Calculated properties

Compound  Method  Central-atom-to-ligand Te-Si distance [Å]  Central-atom-to-ligand Te-Cl distance [Å]  q(Te) of the central atom, IAO [e]  Atoms-in-molecules (AIM) charge of the central Te atom [e]
gaseous Te(SiH3)Cl  PBE0-D3(BJ)  2.498  2.345  0.21  -0.02